Within r2SCAN+rVV10, the (0001) facet of Y3Pd2 in R-3, #148 is found to have a workfunction of 3.25 eV.

Sb(TeO3)Cl in Pnma, #62 was studied in HSE06, where its computed bandgap equals 4.48 eV.

AlB2 in P6/mmm, #191 was studied in r2SCAN, where its lowest principal plasma energy equals 8.44 eV, its Ep,mid/Ep,max of the three principal plasma energies equals 0.80, its planar-surface αs equals 23 %, its T_vis (daylight, 10 nm thick film) equals 59 %, its plasmonic figure of merit −ε′/ε″ at 633 nm equals 2.96 and its spectral reflectance at 633 nm equals 75 %.

The (100) facet of Er2ZnGe4 in Amm2, #38 was studied in r2SCAN+rVV10, where its specific surface energy equals 0.90 J/m².